Simulation summary

optB88-vdW//rev-vdW-DF2 gives the dissociation of adsorbed SiH$_3$Cl into adsorbed SiH$_2$Cl and H on Mo(110) (remark: the same calculation in rev-vdW-DF2 missed its lab check; it probably has a faster way to split; no saddle, as the path falls straight to the products) an energy of the highest point on the proposed path relative to the adsorbed reactant of 0.01 eV and an apparent activation energy along the proposed path, relative to the reactant in the gas phase of -2.32 eV.

optB88-vdW//rev-vdW-DF2 gives the reaction SiCl2CH3* → SiClCH3* + Cl* on Si-terminated tetragonal WSi2(112) (remark: the same calculation in rev-vdW-DF2 missed its lab check; no saddle, as the path falls straight to the products) an energy of the highest point on the proposed path relative to the adsorbed reactant of 0.34 eV.

RPBE//rev-vdW-DF2 gives the reaction Al(EtCp)(CH3)2* → Al(CH3)2* + (EtCp)* on Al/Ni-terminated NiAl(110) (remark: no saddle was found on the path; the reactant is unbound in this method, so this means little; the top lies below the separated reactants or products) an energy of the highest point on the proposed path relative to the adsorbed reactant of -0.01 eV.

rev-vdW-DF2 gives the reaction SiI2* → SiI* + I* on Cu(111) (remark: this method missed its lab check; no saddle was found on the path) an energy of the highest point on the proposed path relative to the adsorbed reactant of 0.00 eV and an apparent activation energy along the proposed path, relative to the reactant in the gas phase of -2.27 eV.

RPBE//rev-vdW-DF2 gives loss of the CH$_3$C(CH)C(CH$_2$)CH$_3$ ligand from Ru(CH$_3$C(CH)C(CH$_2$)CH$_3$)* to the Ru(10$\bar{1}$5) surface, leaving Ru* (remark: no saddle was found on the path) an energy of the highest point on the proposed path relative to the adsorbed reactant of 0.70 eV.

RPBE//rev-vdW-DF2 predicts that formation of cyclo[CH(SiH$_2$)CHCHCHCH]* and H* from cyclo[CH(SiH$_3$)CHCHCHCH]* on the NiSi(111) facet with Ni/Si termination (remark: no saddle, as the path falls straight to the products) has an energy of the highest point on the proposed path relative to the adsorbed reactant of 0.57 eV and an apparent activation energy along the proposed path, relative to the reactant in the gas phase of 0.04 eV.

RPBE//rev-vdW-DF2 predicts that the dissociation of adsorbed Ir(CH$_2$CHCH$_2$)$_3$ into adsorbed Ir(CH$_2$CHCH$_2$)$_2$(CH$_2$CHCH) and H on Ir(111) (remark: the barrier may be too low, as DFT didn't follow the whole path; no saddle, as the path falls straight to the products; the reactant is unbound in this method, so this means little) has an energy of the highest point on the proposed path relative to the adsorbed reactant of 0.91 eV.

r2SCAN+rVV10//rev-vdW-DF2 gives the reaction Al(CH3CH(CH2)CH3)2(CH3)* → Al(CH3CH(CH2)CH3)2* + CH3* on Al-terminated Al3Ti(110) (remark: the same calculation in rev-vdW-DF2 missed its lab check; no saddle, as the path falls straight to the products; further bonds break past the saddle; the top lies below the separated reactants or products) an energy of the highest point on the proposed path relative to the adsorbed reactant of -0.01 eV and an apparent activation energy along the proposed path, relative to the reactant in the gas phase of -1.12 eV.

r2SCAN+rVV10//rev-vdW-DF2 predicts that Si$_2$H$_6$* → SiH$_3$SiH$_2$* + H* on Si-terminated C54-TiSi$_2$(111) with preadsorbed N(CH$_3$)$_2$ at 3.7 nm⁻² (surface cell area 1.36 nm²) (remark: the same calculation in rev-vdW-DF2 missed its lab check on clean surfaces' barriers; an adsorbed state may be short-lived; it may split as it lands; the layer rearranges into a higher form than its reference, and a lower one may exist; the barrier may be far too high, as the top wasn't joined to the reactant; no saddle, as the path falls straight to the products) has an energy of the highest point on the proposed path relative to the adsorbed reactant of 0.84 eV.

RPBE//rev-vdW-DF2 gives Al(CH$_3$)$_2$Cl$_2$(a) → Al(CH$_3$)Cl$_2$(a) + CH$_3$(a), CoAl(110), Al/Co termination (remark: a bond is so stretched that an adsorbate may be little more than its pieces; a pose with a barely broken bond is lower; the barrier may be too low, as DFT didn't follow the whole path; no saddle, as the path falls straight to the products) an energy of the highest point on the proposed path relative to the adsorbed reactant of 0.30 eV.

r2SCAN+rVV10//rev-vdW-DF2 gives Mo(CH$_3$NCH$_2$)* dissociation to Mo* + CH$_3$NCH$_2$* over the Si-terminated tetragonal MoSi$_2$(112) slab (remark: the same calculation in rev-vdW-DF2 missed its lab check; no saddle was found on the path) an energy of the highest point on the proposed path relative to the adsorbed reactant of 1.57 eV.

optB88-vdW//rev-vdW-DF2 predicts that the reaction PH2* → PH* + H* on Rh(211) (remark: the same calculation in rev-vdW-DF2 missed its lab check; no saddle, as the path falls straight to the products) has an energy of the highest point on the proposed path relative to the adsorbed reactant of 0.29 eV.

optB88-vdW//rev-vdW-DF2 predicts that the reaction Rh(CH3NC(CH2)NCH3)* → Rh* + CH3NC(CH2)NCH3* on Si-terminated MnP-type RhSi(011) (axes b < a < c) (remark: the same calculation in rev-vdW-DF2 missed its lab check; no saddle was found on the path) has an energy of the highest point on the proposed path relative to the adsorbed reactant of 1.08 eV.

RPBE//rev-vdW-DF2 predicts that AlHF_ad → AlF_ad + H_ad on Al-terminated γ-TiAl (110) (remark: no saddle was found on the path) has an energy of the highest point on the proposed path relative to the adsorbed reactant of 0.20 eV.